Task: estimate the GGA-PBEsol result for hexagonal LaAu2Zn3 [P6/mmm] (on the lattice of LaRh2Zn3).
Answer: calculated band gap 0.00 eV

Q: What does MACE-MPA-0 (machine-learned potential) give for tetragonal NaAgS [P4/nmm]?
A: The energy of formation is -0.61 eV per atom.